When monoclinic Mn6Al2GaB6 (manganese aluminum gallium boride) (C2/m) is calculated with r2SCAN (remark: doubtful: it includes the strain energy of another functional's geometry), the energy of mixing from Mn2AlB2 and Mn2GaB2 in the Cmmm structure is 2.065 meV/atom.